According to PET-OMat-S (machine-learned potential), Cr$_{4}$AgZnTe$_{4}$Se$_{4}$ [Imm2] has an atomic volume of 24.1 A^3/atom.